DFT results

Formula	Symmetry	System	Theory	Remark	Result
quartz (SiO2)	P3_221	C(O)–Li(i), charge 0, spin 1/2, about C1 symmetry, nucleus: Si with 3 O at 1.61 to 1.63 Å and 1 C at 1.83 Å, 1.83 Å from the atom with the most spin	r2SCAN on HSE06 geometries	-	Voronoi spin population of the atom 0.013 electrons
4H-SiC	P6_3mc	Al(Si)–F(C), 4H polytype, charge +1, spin 1/2, on the hexagonal site of Si and the quasi-cubic site of C, about Cs symmetry, nucleus: Si with 4 C at 1.87 to 1.89 Å, 3.08 Å from the atom with the most spin	DD-PBE0 on HSE06 geometries	this charge is never the stable one	Voronoi spin population of the atom 0.010 electrons
monoclinic HfO2	-	Mg(Hf)–Nb(Hf), charge 0, spin 1/2, about C1 symmetry, nucleus: Hf with 7 O at 2.03 to 2.23 Å, 2.17 Å from the atom with the most spin	PBEsol on HSE06 geometries	this charge is never the stable one	Voronoi spin population of the atom -0.011 electrons
monoclinic ZrO2	P21/c	Tc on Zr's site, charge +2, spin 1/2, about C1 symmetry, nucleus: Zr with 7 O at 2.04 to 2.27 Å, 3.44 Å from the atom with the most spin	DD-PBE0 on HSE06 geometries	-	Voronoi spin population of the atom 0.005 electrons
alpha-Al2O3	R-3c	Hf on Al's site next to Si on Al's site, charge +1, spin 1/2, about C3 symmetry, nucleus: Al with 6 O at 1.81 to 2.01 Å, 3.8 Å from the atom with the most spin, mean of 3 alike	DD-PBE0 on HSE06 geometries	this charge is never the stable one	Voronoi spin population of the atom 0.003 electrons
ordered Hf0.5Zr0.5O2	Pc	Ti(Hf)–Y(Zr), polar orthorhombic phase, Hf and Zr in alternate (001) planes, charge 0, spin 1/2, about C1 symmetry, nucleus: Hf with 7 O at 2.09 to 2.25 Å, 2.11 Å from the atom with the most spin	DD-PBE0 on HSE06 geometries	a lower, rearranged state exists	Voronoi spin population of the atom -0.005 electrons
diamond cubic Si	-	S(Si)–F(i), charge 0, spin 1/2, about Cs symmetry, nucleus: F with 1 Si at 1.62 Å, part of the defect, 3.24 Å from the atom with the most spin	HSE	probably depends on the cell's size; sensitive to the k-mesh	Voronoi spin population of the atom 0.017 electrons
beta-Si3N4	-	O(N)–Si(N), charge -1, spin 1/2, on the N site with 3 Si at a mean 1.74 Å and the N site with 3 Si at a mean 1.74 Å, about C1 symmetry, nucleus: Si with 3 N at 1.75 to 1.76 Å and 1 Si at 2.19 Å, 2.86 Å from the atom with the most spin	DD-PBE0 on HSE06 geometries	-	Voronoi spin population of the atom 0.013 electrons
zinc-blende InP	F-43m	In(P) defect, charge -1, spin 1/2, about Cs symmetry, nucleus: In with 4 In at 2.63 to 2.79 Å, part of the defect and with the most spin	r2SCAN on HSE06 geometries	-	Voronoi spin population of the atom 0.266 electrons
β-Ga2O3	C2/m	Si(Ga)–Ti(Ga), charge +1, spin 1/2, on the Ga site with 4 O at a mean 1.84 Å and the Ga site with 6 O at a mean 2.00 Å, about Cs symmetry, nucleus: Ti with 6 O at 1.96 to 2.14 Å, part of the defect and with the most spin	r2SCAN on HSE06 geometries	-	Voronoi spin population of the atom 0.867 electrons
tetragonal rutile SnO2	-	Al(Sn)–N(O), charge -1, spin 1/2, about C2v symmetry, nucleus: Sn with 6 O at 2.04 to 2.07 Å, 4.78 Å from the atom with the most spin	HSE	-	Voronoi spin population of the atom -0.001 electrons; net s-electron spin within the atom's projector augmented-wave sphere -0.001 electrons
zinc-blende GaP	F-43m	Pt(Ga) defect, charge +1, spin 1, about Cs symmetry, nucleus: P with 4 Ga at 2.35 to 2.36 Å, 5.96 Å from the atom with the most spin, mean of 2 alike	HSE	the ground state is unsure	Voronoi spin population of the atom 0.036 electrons; net s-electron spin within the atom's projector augmented-wave sphere 0.002 electrons; N_p↑ − N_p↓ in the atom's PAW sphere 0.022 electrons